| formula | symmetry | system | functional | valence band maximum below the vacuum level [eV] | lab value |
|---|---|---|---|---|---|
| rock-salt BaTe | Fm-3m | (100)-oriented surface | r2SCAN meta-GGA | 4.5 | BaTe (cubic, Fm-3m): ionisation energy = 4.8 eV (298 K, photoelectric threshold) |
| beta-GaS | P6<sub>3</sub>/mmc | (0001)-oriented surface | r2SCAN+rVV10 | 6.2 | GaS (P63/mmc): ionisation energy = 6.5 eV |
| monoclinic KAgTa<sub>2</sub>Si<sub>4</sub>O<sub>14</sub> | P2<sub>1</sub> | (001)-oriented surface | r2SCAN meta-GGA | 5.5 | - |
| tetragonal V<sub>2</sub>O<sub>5</sub> | P4/n | (001)-oriented surface | r2SCAN meta-GGA | 8.5 | - |
| cubic Zn<sub>4</sub>B<sub>6</sub>O<sub>13</sub> | I-43m | (110)-oriented surface | GGA-PBEsol | 6.0 | - |
| orthorhombic InSI | Pbca | (001)-oriented surface | r2SCAN meta-GGA | 6.7 | - |
| orthorhombic WMo<sub>2</sub>Se<sub>2</sub>S<sub>4</sub> | Cmcm | (001)-oriented surface | r2SCAN+rVV10 | 5.5 | - |
| rhombohedral NaBiSe<sub>2</sub> | R-3m | (10-14)-oriented surface | r2SCAN meta-GGA | 5.0 | - |
| monoclinic BePO<sub>2</sub>N | Cc | (010)-oriented surface | r2SCAN meta-GGA | 7.3 | - |
| Be2SiO4 | I-42d | (110) surface | r2SCAN meta-GGA | 8.9 | - |
| monoclinic TiGeF<sub>6</sub> | Cc | (010)-oriented surface | r2SCAN meta-GGA | 8.9 | - |
| tetragonal ordered LiGa<sub>0.5</sub>Al<sub>0.5</sub>Si | P-4m2 | (112)-oriented surface | r2SCAN meta-GGA | 3.8 | - |
| orthorhombic ordered PbTe<sub>0.5</sub>S<sub>0.5</sub> | Pmn2<sub>1</sub> | (010)-oriented surface | r2SCAN meta-GGA | 4.6 | - |
| Bi3SbS6 | R-3m | (0001) surface | r2SCAN+rVV10 | 6.1 | - |
| monoclinic BaPb<sub>2</sub>Si<sub>3</sub>O<sub>9</sub> | C2/c | (10-1)-oriented surface | r2SCAN meta-GGA | 6.2 | - |
| RbLi3Lu2O5 | Cmcm | (130) surface | r2SCAN meta-GGA | 4.1 | - |
| triclinic Sr<sub>2</sub>Br<sub>3</sub>F<sub>13</sub> | P-1 | (010)-oriented surface | r2SCAN meta-GGA | 8.4 | - |
| hexagonal Mg<sub>2</sub>Mo<sub>3</sub>O<sub>8</sub> | P6<sub>3</sub>mc | (11-20)-oriented surface | r2SCAN+U | 6.0 | - |
| monoclinic ZrTi<sub>4</sub>Sn<sub>3</sub>O<sub>16</sub> | Pc | (010)-oriented surface | r2SCAN meta-GGA | 8.2 | - |
| tetragonal AlIrTeO<sub>6</sub> | P4<sub>2</sub>nm | (110)-oriented surface | r2SCAN meta-GGA | 6.3 | - |
| RbBiSb | C2/m | (001) surface | r2SCAN meta-GGA | 3.2 | - |
| monoclinic BaHgSnP<sub>2</sub> | Cc | (010)-oriented surface | r2SCAN meta-GGA | 4.4 | - |
| ZnAl2Te4 | P-42c | (101) surface | r2SCAN meta-GGA | 5.5 | - |
| orthorhombic Rb<sub>2</sub>HfO<sub>3</sub> | Cmce | (010)-oriented surface | r2SCAN meta-GGA | 3.9 | - |